DFT results

| Crystal | System | Theory | Remark | EA [eV] |
|---|---|---|---|---|
| Bi2Sb2Se3Te3 | S_Se (3-fold site) in a sheet, 1 out of 6 | HSE | doubtful | 4.92 |